Calculated properties

At the PBEsol level, Ca2Fe2Sn2C (C2/m) shows a mean distance between the tin site and the 3 closest atoms of 2.505 angstrom.